First-principles data

Q: What does RPBE + transition-state theory with a kT/h prefactor give for an O vacancy near the interface of monoclinic HfO2(001) on amorphous SiO2 (6.0 Å into the amorphous SiO2 from interface 1, total charge 0, reaction: Si-Si + a free H atom → Si• + H-Si, or a bridge of H) (remark: one path at one site in one model; not checked against measurements)?
A: The log10(k_forward [s⁻¹]), ZPE included, at 125 °C is 11.0, the log10(k_forward [s⁻¹]), ZPE included, at 400 °C is 12.0, the log10(k_rev/s⁻¹) with zero-point energy correction at 125 °C is 3.7 and the log10(k_rev/s⁻¹) with zero-point energy correction at 400 °C is 7.7.

Q: What does HSEsol give for Fe_i in GaN (in its lowest form at each charge) (remark: not checked against measurements)?
A: The (3+/2+) triple donor level above the valence band is 0.13 eV, the linear pressure coefficient of ε(+3/+2) − E_VBM is -13 meV/GPa and the pressure coefficient of EC − ε(+3/+2) is 50 meV/GPa.